PET-MAD-S 1.6 (machine-learned potential) predicts that B2 AuZn (ε_biax = -2% in the (001) plane) (remark: without LO-TO splitting) has a highest zone-center phonon of 140 cm-1.

DFT-PBEsol predicts that cubic CaCo2S4 (space group Fd-3m) has a volume of 17.7 Å³/atom.

In experiments on unstrained W2C (hexagonal close-packed, P63/mmc), the density is 17.2 g/cm³ (given as specific gravity). In experiments on unstrained W2C (ε-Fe2N type, P-31m), a = 5.184, c = 4.721 Å (powder, quenched from 2370-2670 K, neutron diffraction). DFT-r2SCAN gives W2C (space group P-31m) (-2.25% biaxial strain in the (0001) plane) a lattice constant a of 5.117 Å, a lattice constant c of 4.871 Å, a density of 17.12 g/cm³, a mean distance to the nearest neighbour of 2.086 Å, a shortest distance from W to its first shell of neighbours of 2.080 Å and a longest distance from W to its first shell of neighbours of 2.108 Å.

r²SCAN+D3(BJ) predicts that tetragonal lithium hydroxide (space group P4/nmm) (ε_biax = -2% in the (001) plane) has a hole mass (harmonic mean over directions) of 1.814 m_e, an energy relative to the unstrained cell of 2.412 meV/atom and a mean in-plane stress, positive in tension of -1.715 GPa.